Computed values

* O diffusion in bulk bcc W: GGA-PBEsol (remark: the same calculation in r2SCAN missed its lab check) relative stability of substitutional O (energy above the lowest-energy O state there) 0.25 eV, energy of interstitial O above the most favourable O configuration there 0.00 eV